formula, space group, system, method, remark, result
In4Cu5Ni3, "P-3m1, #164", -, PBEsol, -, N(E) within ~0.4 eV of E_F 0.420 states/eV per atom
Ga2RuHf6, "P-62m, #189", "Ge at the Ga position, 1/6 substitution", PBEsol, -, N(E) within ~0.4 eV of E_F 0.901 states/eV per atom
ZrHf2Mg2, "I4/mmm, #139", -, MS-B86bl, -, N(E) within ~0.4 eV of E_F 0.752 states/eV per atom
RuW2HfO8, "Cmm2, #35", "Cl at the O position (site 1 of 4), 1/16 substitution", HSE06, -, N(E) within ~0.4 eV of E_F 0.211 states/eV per atom
TaMo10, C2/m, "neutral Mo vacancy (site 4 of 5), 33-atom cell", LDA (VWN), -, N(E) within ~0.4 eV of E_F 0.660 states/eV per atom
FeMn3Si4, "R3, #146", -, PBEsol, -, N(E) within ~0.4 eV of E_F 0.824 states/eV per atom; spin polarization near E_F -20.67 %; largest local magnetic moment (spin contribution) 0.785 Bohr magnetons
WNbS4, "P1, #1", "neutral W vacancy, 36 atoms/cell", GFN1-xTB (tight binding), doubtful: this method may have relaxed the cell to another structure than the given one, N(E) within ~0.4 eV of E_F 0.567 states/eV per atom
A15 IrV3, -, "Rh at the Ir position, 1/8 substitution", r²SCAN, -, N(E) within ~0.4 eV of E_F 0.744 states/eV per atom
Rh3Ti4, "R-3, #148", "neutral Rh vacancy, 28 atoms/cell", optB88-vdW, -, N(E) within ~0.4 eV of E_F 1.046 states/eV per atom
VTi2C, "P63/mmc, #194", "neutral vanadium-on-Ti antisite, 32 atoms/cell", HSE06, "doubtful: the cells may differ in a second way, such as a distortion that only some of them made, so their differences needn't come from the stated change", N(E) within ~0.4 eV of E_F 0.598 states/eV per atom
ordered Sn0.6Ge0.4, "C2, #5", "In at the Sn position (site 1 of 6), 1/18 substitution", PBEsol, -, N(E) within ~0.4 eV of E_F 0.166 states/eV per atom
AlCu5P, "P4/mmm, #123", "As at the P position, 1/4 substitution", HSE06, -, N(E) within ~0.4 eV of E_F 0.232 states/eV per atom
PdZrSc2, "P4/mmm, #123", "neutral Sc vacancy, 32 atoms/cell", PBEsol, -, N(E) within ~0.4 eV of E_F 1.033 states/eV per atom
NiCuSn6, R-3, "Pd substituting for Ni, 1 in 4", HSE06, -, N(E) within ~0.4 eV of E_F 0.370 states/eV per atom
Nb2TiC2, "C2/c, #15", "Zr at the Ti position, 1/6 substitution", BLYP, -, N(E) within ~0.4 eV of E_F 0.530 states/eV per atom
Ru4TaHf3, "P4/mmm, #123", "neutral Ta vacancy, 32 atoms/cell", r2SCAN+SOC, -, N(E) within ~0.4 eV of E_F 0.209 states/eV per atom